| Formula | Symmetry | Theory | Calculated band gap [eV] |
|---|---|---|---|
| elpasolite Rb2NaYF6 | Fm-3m | GW (G₀W₀@r²SCAN) | 11.16 |